First-principles data

Q: What does DD-PBE0 on HSE06 geometries give for Hg on Al's site in wurtzite AlN [P63mc] (charge +1, spin 1, about Cs symmetry, nucleus: Al with 4 N at 1.87 to 1.89 Å, 1.89 Å from the atom with the most spin, mean of 2 alike) (remark: the sign means little, as η is near 1)?
A: The quadrupole coupling eQVzz/h of ²⁷Al is 3.70 MHz.